DFT results

LiNaAg2O2 [C2/c, monoclinic], neutral Li vacancy, 24-atom supercell, referenced to the pure elements / r2SCAN meta-GGA (remark: doubtful: it includes the strain energy of another functional's geometry) / defect formation energy: 3.9 eV
Nb4Se7Te [P3m1, trigonal], neutral Se vacancy (site 5 of 7), 36-atom supercell, referenced to the pure elements / PW91 (remark: doubtful: it includes the strain energy of another functional's geometry) / defect formation energy: 2.2 eV
MgZn5O6 [P3m1, trigonal], neutral O vacancy (site 1 of 6), 36-atom supercell, referenced to the pure elements / r2SCAN meta-GGA (remark: doubtful: it includes the strain energy of another functional's geometry) / defect formation energy: 4.2 eV
KLaFeTaO6 [P4mm, tetragonal], neutral O vacancy (site 4 of 4), 30-atom supercell, referenced to the pure elements / DFT (PBEsol) (remark: not the ground state) / defect formation energy: 3.5 eV
ZrN [P63/mmc, hexagonal], neutral N vacancy, 36-atom host supercell, Zr-rich regime / PET-OMat-S (machine-learned potential) / defect formation energy: -0.1 eV
AlGaN2 [P3m1, trigonal], neutral Al on the Ga site, 36-atom supercell, referenced to the pure elements / PBE+D3(BJ) (remark: doubtful: it includes the strain energy of another functional's geometry) / defect formation energy: -2.0 eV
LaCuOS [P4/nmm], neutral La vacancy, 32-atom cell, from the pure elements / PET-OMat-S (machine-learned potential) / defect formation energy: 8.8 eV
NbWMo2S8 [P3m1], neutral Mo vacancy (site 2 of 2), 36-atom cell, from the pure elements / PBE+D3(BJ) / defect formation energy: 6.9 eV
SnGe2SiO8 [Cmm2, orthorhombic], neutral Ge vacancy (site 1 of 2), 24-atom supercell, referenced to the pure elements / TPSS (remark: doubtful: it includes the strain energy of another functional's geometry) / defect formation energy: 10.4 eV
Sb2STe2 [P3m1], neutral Sb vacancy (site 5 of 6), 45-atom cell, from the pure elements / PBE+D3 (remark: doubtful: it includes the strain energy of another functional's geometry) / defect formation energy: 1.9 eV
GaAl3B2N6 [Cm, monoclinic], neutral B vacancy (site 2 of 2), 36-atom supercell, referenced to the pure elements / r2SCAN meta-GGA (remark: doubtful: it includes the strain energy of another functional's geometry) / defect formation energy: 7.0 eV
Hf4AlN3 [P63/mmc], neutral N vacancy (site 2 of 2), 48-atom cell, from the pure elements / PET-MAD-S 1.6 (machine-learned potential) / defect formation energy: 3.5 eV
MoReS2Se2 [P1, triclinic], neutral Se vacancy (site 4 of 4), 24-atom supercell, referenced to the pure elements / PBE+D3(BJ) (remark: doubtful: the cells may differ in a second way, such as a distortion that only some of them made, so their differences needn't come from the stated change) / defect formation energy: 1.6 eV
HgZn5Se6 [Pm, monoclinic], neutral Zn vacancy (site 1 of 5), 24-atom supercell, referenced to the pure elements / MACE-MPA-0 (machine-learned potential) / defect formation energy: 2.5 eV
Cs2Rb2Cl3Br [Pmm2, orthorhombic], neutral Cs vacancy (site 2 of 2), 32-atom supercell at +0.8% (100) epitaxial strain ({110} in tetragonal indexing), pure-element chemical potentials / r2SCAN meta-GGA (remark: doubtful: it includes the strain energy of another functional's geometry) / defect formation energy: 5.0 eV
Si [I41/amd, tetragonal], neutral H at an interstitial site, (001) biaxial strain ε = +1%, 32-atom cell, relative to the pure elements / MACE-MPA-0 (machine-learned potential) / defect formation energy: 1.1 eV
InGa2Sb3 [P1], neutral In vacancy (site 2 of 2), 24-atom cell, from the pure elements / DFT (PBEsol) / defect formation energy: 1.8 eV
GaIn6P7 [R3m], neutral P vacancy (site 2 of 7), 42-atom cell, from the pure elements / DFT (PBEsol) (remark: doubtful) / defect formation energy: 2.3 eV
Sc2AlN3 [P-3m1, trigonal], neutral Sc vacancy (site 1 of 3), 48-atom supercell, referenced to the pure elements / DFT (PBE) / defect formation energy: 9.0 eV
β-MgPd3, neutral Pd on the Mg site, 32-atom host supercell, Pd-rich regime / PET-OMat-S (machine-learned potential) / defect formation energy: -0.2 eV
HfTa2C3 [P-3m1, trigonal], neutral Ta vacancy, 24-atom supercell, referenced to the pure elements / DFT (PBE) / defect formation energy: 5.5 eV
SnSi4C5 [I-4m2], neutral Si-on-C antisite (site 2 of 3), 50-atom cell, from the pure elements / DFT (PBEsol) / defect formation energy: 3.1 eV
In2PAs [P-4m2], neutral As vacancy, 32-atom cell, from the pure elements / RPBE (remark: doubtful: it includes the strain energy of another functional's geometry) / defect formation energy: 2.0 eV
Heusler LiPd2Ge [Fm-3m, cubic], neutral Ge on the Pd site, 32-atom supercell, referenced to the pure elements / DFT-LDA (remark: doubtful: it includes the strain energy of another functional's geometry) / defect formation energy: 1.3 eV